Crystal	Space group	Case	Theory	Result
Li2GeWO6	R-3	-	PBE	minimum optical phonon frequency ω_min at the Γ point (imaginary modes negative) -66.31 cm^-1; average ε∞ 5.373; directionally averaged long-wavelength refractive index 2.318; signed birefringence (nε − nω) 0.105
tetragonal TlInSe2	I4/mcm	(101) surface, 7.8 Å film	PBEsol	valence band maximum below the vacuum level 5.0 eV
orthorhombic Ge1 O4 Si1 (100)	Cmmm	9.1 Å film	PBEsol	electron affinity (EA) 5.2 eV
rhombohedral Li1 Na3 Nb2 O12 Sb2	R3	-	PBE	single-crystal elastic constant C33 233.1 GPa; single-crystal elastic constant C44 78.26 GPa; highest Γ-point phonon frequency of the simulation cell 837.5 cm^-1